First-principles data

BEEF-vdW run on Cu3N (Pm-3m), Cd substituting for Cu, 1 in 24 (remark: doubtful: it includes the strain energy of another functional's geometry) finished: energy of substitution = 0.65 eV
r2SCAN meta-GGA run on L12 Fe3Ni (Pm-3m) finished: net magnetic moment μ = 2.29 μB per atom
PBEsol+DMFT run on ScFe4As2 (P42/mnm), (100) surface plane, 3.5 Å thick film finished: maximum long-time d-shell magnetic moment in the paramagnetic phase = 2.271 μ_B, maximum instantaneous local moment of a d shell = 2.598 μ_B
r2SCAN meta-GGA run on NbPt2 (Immm), Pb incorporated on the Nb sublattice, on 1 of 9 sublattice sites finished: a = 2.830 Å, cell length b = 3.975 Å, unit cell dimension c = 8.566 Å, average bond length at the dopant site (12 nearest neighbors) = 2.886 Å, ΔV_atom/V_atom = 1.540 %
HSE06 hybrid DFT run on Ba3Ga2Si2 (Immm), neutral Ar interstitial, 35-atom supercell, referenced to the pure elements (remark: doubtful: it includes the strain energy of another functional's geometry) finished: energy of formation = 2.37 eV
r2SCAN meta-GGA run on YRhAuAg (Pmmm), neutral Rh vacancy, cell size N_atoms = 32 finished: average outward displacement of the defect's nearest neighbors = 0.015 Å, largest host-atom relaxation distance = 0.077 Å
MS0 run on SrSn2Ge2 (P-3m1), (10-11) surface plane, 10.6 Å thick film (remark: doubtful) finished: density of states N(E) averaged over approximately E_F ± 0.2 eV = 0.378 states/eV per atom
optPBE-vdW run on TiV2Ta3Ge3 (Amm2) finished: density of states N(E) averaged over approximately E_F ± 0.4 eV = 0.823 states/eV per atom, spin polarisation in the vicinity of the Fermi level = 13.09 %, maximum local spin moment = 0.907 μ_B, mixing energy relative to TiTaGe and VTaGe in the P-62m structure = 17.65 meV per atom
HSEsol run on CaCoCuGe2 (I-4m2), neutral Ge-on-Co antisite defect, cell size N_atoms = 25 (remark: doubtful: the cells may be in different spin or electronic states, so their differences needn't come from the stated change) finished: density of states N(E) averaged over approximately E_F ± 0.4 eV = 0.236 states/eV per atom, spin polarisation in the vicinity of the Fermi level = 3.12 %, total spin moment per cell = 6.448 μ_B, maximum local spin moment = 1.687 μ_B
r2SCAN+SOC run on Pd5Se (C2/m), (100) surface plane, 11.5 Å thick film finished: surface energy γ = 1.09 J m-2
PET-OMat-S (machine-learned potential) run on CdPbAsP (Cc), (010) surface, 12.9 Å film finished: surface energy γ = 0.41 J m-2
DFT-LDA run on In3GaAl2N6 (R3) finished: calculated largest eigenvalue gap in the neighborhood of the Fermi level = 0.889 eV, calculated energy of the lowest unoccupied state relative to the highest occupied state = 0.889 eV